According to r2SCAN meta-GGA, orthorhombic KNd2CuS4 (space group Cmcm, No. 63) has a high-frequency dielectric constant ε∞ (r2SCAN) of 5.87.
According to r2SCAN meta-GGA, monoclinic AgHgGaS3 (space group Cm, No. 8) has a high-frequency dielectric constant ε∞ (r2SCAN) of 7.61.
At the r2SCAN meta-GGA level, rhombohedral Sr2CuO2Cl (space group R-3m, No. 166) shows a high-frequency dielectric constant ε∞ (r2SCAN) of 3.50.
According to r2SCAN meta-GGA, orthorhombic PbTi2O6 (space group Pbcn, No. 60) has a high-frequency dielectric constant ε∞ (r2SCAN) of 6.62.